First-principles data

YRh2Sn in I4/mmm, tetragonal / DFT (PBEsol) / phonon-limited resistivity at 300 K: 15.2 μΩ cm
Be4CdZn3Te8 in P3m1, trigonal / r2SCAN meta-GGA / lowest optical phonon at the zone centre (negative if imaginary): 22.28 cm⁻¹ / mean lattice thermal conductivity at 300 K: 9.701 W/(m K) / lattice thermal conductivity across the c axis at 300 K: 11.56 W/(m K) / lattice thermal conductivity along the c axis at 300 K: 5.990 W/(m K) / mean lattice thermal conductivity at 300 K with a single isotope of each element: 10.28 W/(m K)
Al2Sn2Se3S in Fmm2, -3% uniaxial strain along [010] / HISS / volume: 25.3 Å³/atom
Zr2ZnC in R-3m, rhombohedral / DFT-LDA / volume: 15.7 Å³/atom
Ni3RhSi8 in Pm-3m, cubic / r2SCAN meta-GGA / volume: 13.4 Å³/atom
CdGa2PbAs4 in I-42m, tetragonal / DFT-LDA / volume: 25.2 Å³/atom
CoNiCu in P4mm / BEEF-vdW / density of states within about 0.2 eV of the Fermi level: 1.099 states/eV per atom / spin polarisation near the Fermi level: -67.77 % / largest spin moment on one atom: 1.739 μB
K2CdO2 in I4/mmm, tetragonal / DFT (PBEsol) / bulk modulus: 32 GPa
TaNi4Al5 in P4/mmm, tetragonal / DFT (PBEsol) (remark: without LO-TO splitting) / highest zone-center phonon frequency: 364 cm-1
Al2BP2As in I-4m2, -1% uniaxial strain along [100] / PBEsol+D3(BJ) / uniaxial stress, positive in tension: -1.591 GPa
Zr5VC6 in P-3m1, trigonal, in the Ta5VC6 lattice / HSEsol / density of states within about 0.4 eV of the Fermi level: 0.185 states/eV per atom
YCo2P2 in I4/mmm / r2SCAN meta-GGA (remark: without LO-TO splitting) / highest zone-center phonon frequency: 383 cm-1